Formula	Symmetry	Case	Theory	Remark	Surface energy γ [J/m2]
Au1 Fe1 Sb4	P2_1/c	(010) face, 12.8 Å film	MACE-MPA-0 (machine-learned potential)	-	0.5
Co3 Ge3 Ti2 W1	Amm2	(010) face, 10.5 Å film	PBEsol	-	2.5
Mo1 Ti4	P2_1/m	(010) face, 8.7 Å film	EAM (force field)	doubtful	1.5
Ba1 O8 Ti1 V2	P-3m1	(10-10) face, 14.3 Å film	r2SCAN+D3(BJ)	-	1.3
C1 O5 Sc5	C2/m	(100) face, 4.7 Å film	MACE-MPA-0 (machine-learned potential)	-	2.4
Pd3CuZn	Cmcm	(010) surface, 8.3 Å film	HSE06	doubtful: it includes the strain energy of another functional's geometry	1.4
Cd1 Hg4 S2 Se3	Imm2	(100) face, 6.4 Å film	BEEF-vdW	doubtful: it includes the strain energy of another functional's geometry	0.3
Mn1 P1 Rh1	Pnma	(001) face, 14.0 Å film	HSE06	doubtful: it includes the strain energy of another functional's geometry	1.4
Co1 Sc1 Si2 Ti1	C2/m	(010) face, 3.9 Å film	r2SCAN	-	2.2
TiNbWAl	F-43m	(110) surface, 11.2 Å film	vdW-DF3-opt2	doubtful: it includes the strain energy of another functional's geometry	2.4
Ag2 La1 Mg1	P6_3/mmc	(10-10) face, 12.5 Å film	HSE06	doubtful: it includes the strain energy of another functional's geometry	1.1
SrBeAsH	P3m1	(11-20) surface, 9.9 Å film	r2SCAN	-	0.8
ScNbPt2Sn2	Pmn21	(100) surface, 6.6 Å film	HSE06	doubtful: it includes the strain energy of another functional's geometry	1.9
Ag1 In2 P1 Se2	I-4m2	(100) face, 8.4 Å film	LDA	doubtful: it includes the strain energy of another functional's geometry	0.6
Cu3 Ni4 Zn1	I4/mmm	(100) face, 5.9 Å film	r2SCAN	-	2.0
Ba2 C1 I2 N2	C2/m	(010) face, 4.7 Å film	r2SCAN+SOC	doubtful: it includes the strain energy of another functional's geometry	0.2
CoNi2Al4	R-3m	(0001) surface, 6.5 Å film	r2SCAN+rVV10	-	2.0
La1 S3 Y1	P2_1/m	(001) face, 15.6 Å film	r2SCAN	-	0.7
Au5 Ca6 Pd1	Cmmm	(010) face, 15.1 Å film	SevenNet-0 (machine-learned potential)	-	0.4
In3 Rh1 Sn2 Sr3	P-62m	(10-10) face, 20.0 Å film	r2SCAN	-	0.7
Mg7In2Ga2	C2/m	(100) surface, 3.4 Å film	PBEsol	-	0.8
MgZnSSe	R3m	(11-20) surface, 8.0 Å film	r2SCAN	-	0.5
Au1 Ca3 Ge2 In3	P-62m	(10-10) face, 19.0 Å film	r2SCAN	-	0.9
Ca2 Ga2 La1 Zn2	R-3m	(11-20) face, 6.6 Å film	r2SCAN	-	1.0
Al1 Ir2 Zn1	Fm-3m	(110) face, 12.7 Å film	PET-OMat-S (machine-learned potential)	-	1.9
Co3 Pt5	P4/mmm	(110) face, 9.5 Å film	HSEsol	doubtful: it includes the strain energy of another functional's geometry	2.2
Cd1 Mg1 O4 Zn2	I-4m2	(100) face, 4.4 Å film	MACE-MPA-0 (machine-learned potential)	-	0.5
Nb4 Ta5 Zr1	P4/mmm	(110) face, 9.3 Å film	LDA	doubtful: it includes the strain energy of another functional's geometry	2.5
Mg3 Sr4 Zn2	C2/m	(110) face, 4.3 Å film	HSE06	doubtful: it includes the strain energy of another functional's geometry	0.6
Cu2 F6 La1	C2/m	(110) face, 11.1 Å film	PBEsol	-	0.3
Co9 Mo1 Ta2	P-3m1	(0001) face, 6.2 Å film	EAM (force field)	-	2.2
Co4 Pd1 Sc5	P4/mmm	(110) face, 6.5 Å film	r2SCAN	-	1.8